DFT results

* Li3Mn3TiO8 (P-1): r2SCAN+U average net Bader charge per Li atom 0.91 e, average net Bader charge per Mn atom 1.79 e, average net Bader charge per Ti atom 2.33 e, average net Bader charge per O atom -1.30 e
* RbHSO4 (rubidium bisulfate) (P2_1/c, #14): r²SCAN shortest H–O distance 1.00 angstrom, shortest S–O distance 1.45 angstrom, shortest Rb–O distance 2.91 angstrom
* Na3ScTi2Se6 (C2/m, #12): r²SCAN effective electron mass in the b direction 0.62 mₑ, me* (2° from [101]) 1.1 mₑ, me* (3° from [10−1]) 10 mₑ
* Cs2LiRhH6 (P-3m1): r²SCAN shortest Rh–H distance 1.67 angstrom, shortest Li–H distance 2.02 angstrom, shortest Cs–H distance 3.18 angstrom
* ZrTiBi (Cmcm, #63): r²SCAN electronic DOS at the Fermi energy 0.52 per eV per atom
* CsCdCmSe3 (Cmcm, #63): r2SCAN+rVV10 absolute local spin moment on curium including SOC 6.59 Bohr magnetons
* Mg2Rh2AgZn5 (P4/mbm, #127): r²SCAN shortest Rh–Zn distance 2.53 angstrom, shortest Mg–Rh distance 2.60 angstrom, shortest Ag–Zn distance 2.77 angstrom
* K2NaPuF8 (I4/mmm, #139): r²SCAN absolute local spin moment on Pu including SOC 2.62 Bohr magnetons, total spin magnetic moment with spin-orbit coupling 2.86 μB per formula unit